First-principles data

Within r2SCAN meta-GGA, chromium silicide (CrSi2) (P6_222) (C40 structure, in shear on (11-21) along [1-100], other stresses relaxed) (remark: not checked against measurements) is found to have an engineering shear strain γ at the ideal shear strength of 21 %.
Ti5Si3 (P63/mcm) (Mn5Si3-type structure, in shear on (01-10) along [0001], other stresses relaxed) was studied in r2SCAN meta-GGA (remark: not checked against measurements), where its engineering shear strain γ at the ideal shear strength equals 24.5 %.
Within RPBE, Si (P6_3/mmc) (hexagonal-diamond structure, in shear on (10-10) along [-12-10], other stresses relaxed) (remark: not checked against measurements) is found to have an engineering shear strain γ at the ideal shear strength of 24.5 %.
Within RPBE, hafnium silicide (HfSi2) (Cmcm) (C49 structure, axes c < a < b, in shear on (010) along [001], other stresses relaxed) (remark: not checked against measurements) is found to have an engineering shear strain γ at the ideal shear strength of 17.5 %.
Within DFT (PBEsol), Os (P6_3/mmc) (in shear on (0001) along [1-100], other stresses relaxed) (remark: not checked against measurements) is found to have an engineering shear strain γ at the ideal shear strength of 12.2 %.
Ni (Fm-3m) (in shear on (111) along [-1-12], other stresses relaxed) was studied in r2SCAN meta-GGA (remark: not checked against measurements; in PBEsol an instability sets in before the peak), where its engineering shear strain γ at the ideal shear strength equals 28 %.
Within r2SCAN meta-GGA, HfC (Fm-3m) (in shear on (001) along [110], other stresses relaxed) (remark: not checked against measurements) is found to have an engineering shear strain γ at the ideal shear strength of 24.5 %.
Within RPBE, cadmium sulfide (CdS) (P6_3mc) (wurtzite structure, in shear on (0001) along [2-1-10], other stresses relaxed) (remark: not checked against measurements) is found to have an engineering shear strain γ at the ideal shear strength of 31.5 %.
titanium oxide (TiO2) (I4_1/amd) (anatase structure, in shear on (010) along [100], other stresses relaxed) was studied in RPBE (remark: not checked against measurements; in r2SCAN an instability sets in before the peak), where its engineering shear strain γ at the ideal shear strength equals 35 %.
Within optB88-vdW, BN (P6_3/mmc) (layered hexagonal structure, in shear on (0001) along [2-1-10], other stresses relaxed) (remark: not checked against measurements) is found to have an engineering shear strain γ at the ideal shear strength of 11.5 %.
Ag (Fm-3m) (in shear on (111) along [1-10], other stresses relaxed) was studied in DFT (PBEsol) (remark: not checked against measurements), where its engineering shear strain γ at the ideal shear strength equals 12.2 %.
niobium nitride (NbN) (Fm-3m) (in shear on (001) along [100], other stresses relaxed) was studied in DFT (PBEsol) (remark: not checked against measurements; in r2SCAN the structure is unstable, or nearly so, even before it's strained; earlier instabilities weren't tested), where its engineering shear strain γ at the ideal shear strength equals 11.4 %.
Within DFT (PBEsol), Fe (Im-3m) (in shear on (123) along [-1-11], other stresses relaxed) (remark: not checked against measurements; functionals differ widely for this metal) is found to have an engineering shear strain γ at the ideal shear strength of 18.7 %.